Computed values

With a mean-field microkinetic model on RPBE//rev-vdW-DF2 (worse than guessing on published processes), we obtain for thermal ALD of W on W(110) from W(CH3)6, then H2O (doses: 10 Pa for 2 s then 100 Pa for 10 s, with 5 s purges) (remark: this model missed its lab check; the model has no sink for the precursor's carbon, so any that stays limits growth; saturation is unsure, as dense layers rebuild the surface; no growth of W, with solid W17O47 favoured; that may be false, as this functional puts deposition too far uphill) a net W growth per cycle (400 °C) of 0.00 atoms/nm².